1. atomic Cl adsorbed on bare W(110), coverage 0.88 per nm²: r2SCAN+rVV10 shortest bond from adsorbate Cl to surface W 2.48 Å